Simulation summary

CsTlCu₂Ti₂Se₆ (Pm) was studied in LDA (remark: doubtful: it includes the strain energy of another functional's geometry), where its E_mix (ref. TlCuTiSe₃ and CsCuTiSe₃, both P21/m) equals 10.08 meV atom⁻¹.